Crystal; Symmetry; System; Functional; Remark; Result
MoCrC₂; #164; neutral antisite carbon on the chromium sublattice (site 2 of 2), 32 atoms/cell; r2SCAN+rVV10; -; electronic DOS in a window of about ±0.4 eV centered on the Fermi energy 0.462 states/eV per atom
NbV₄Pt₅; #123; (110)-oriented surface, 7.6-Å-thick slab; HSE; -; electronic DOS in a window of about ±0.2 eV centered on the Fermi energy 0.817 states/eV per atom
CaCuAs; P-6m2; (11-20) surface, 6.1 Å film; SevenNet-0 (machine-learned potential); -; specific surface energy 0.84 J m⁻²
HfNb₆Mo₂; -; (001)-oriented slab, film thickness ~9 Å, plane indexed on the ordered lattice, Ta replacing the outermost Nb atoms; GGA-PBEsol; -; electronic DOS in a window of about ±0.2 eV centered on the Fermi energy 0.999 states/eV per atom
Y3N2; R-3m; neutral C interstitial, 35-atom cell; DFT-LDA; -; electronic DOS in a window of about ±0.4 eV centered on the Fermi energy 0.539 states/eV per atom
Ba3Sr; C2/m; (100) surface, 9.2 Å film; r2SCAN+D3(BJ)+SOC; -; electronic DOS in a window of about ±0.2 eV centered on the Fermi energy 1.406 states/eV per atom
Ni6BSi2; P31m; neutral Si vacancy, 27-atom cell; HSE; -; electronic DOS in a window of about ±0.4 eV centered on the Fermi energy 0.390 states/eV per atom
KYO2; P63/mmc; (11-20) surface, 6.9 Å film; r²SCAN; -; specific surface energy 1.12 J m⁻²
B₃N₂P; #119; (100)-oriented surface, 8.3-Å-thick slab; HSE; -; theoretical minimum vertical band gap 2.220 eV
Sc₂InAlN₄; #65; neutral antisite aluminum on the indium sublattice, pure-element reservoirs, 48-atom supercell; LAK; doubtful: it includes the strain energy of another functional's geometry; energy of formation -2.26 eV
NiAg₈; #139; palladium at the silver position (next to 10 Ag and 2 Ni), 1-in-24 replacement; PET-OMAD-S (machine-learned potential); -; energy of substitution -0.21 eV
MgFeAlO₄; #74; -; TASK; -; max. atomic spin moment ms 4.177 Bohr magnetons
Pd4Te; P-421c; (101) surface, 7.9 Å film; r²SCAN; -; electronic DOS in a window of about ±0.2 eV centered on the Fermi energy 0.722 states/eV per atom
HgMnF₆; #12; -; DFT-LDA; -; max. atomic spin moment ms 2.636 Bohr magnetons
Al₅P₂AsSb₂; #160; -; HSE; -; cell volume per atom 24.3 Å^3/atom
Sr₂AuAg₃Al₄; #115; -; r2SCAN-L; -; electronic DOS in a window of about ±0.4 eV centered on the Fermi energy 0.485 states/eV per atom
Mo₂Rh₅Co; #38; neutral oxygen at an interstitial site, pure-element reservoirs, 32-atom supercell; GGA-PBEsol; -; energy of formation 0.45 eV
InAl3P4; Cm; neutral In vacancy, 48-atom cell; HSE; doubtful: the moment doesn't fit the electron count, so bands are partly filled on this k-mesh; "theoretical largest gap near EF 1.387 eV; theoretical E_gap (HOMO-LUMO) 0.000 eV; total spin magnetic moment of the cell 2 Bohr magnetons; max. atomic spin moment ms 0.442 Bohr magnetons"
Al₅As₂Sb₃; #8; (010)-oriented surface, 8.4-Å-thick slab; HSE12s; -; theoretical minimum vertical band gap 1.682 eV
Cs₃PdH₅; #127; neutral hydrogen monovacancy (1-fold site), pure-element reservoirs, 36-atom supercell; SevenNet-l3i5 (machine-learned potential); -; energy of formation 0.59 eV
ScAl₃N₄; #215; -; r2SCAN0; -; energy of mixing ΔE_mix (reference states: AlN and ScN, both in space group F4̄3m) 97.54 meV/atom
Ti₂V₂C₃; #12; (010)-oriented surface, 4.5-Å-thick slab; HSE; -; WF 3.41 eV
CaIn2Ir4Sn4; I-42m; (001) surface, 9.6 Å film; GGA-PBEsol; doubtful; electronic DOS in a window of about ±0.2 eV centered on the Fermi energy 0.538 states/eV per atom
wolframite-type nickel tungstate; -; copper at the nickel position, 1-in-4 replacement; r²SCAN; -; "total spin magnetic moment of the cell 7 Bohr magnetons; max. atomic spin moment ms 1.674 Bohr magnetons"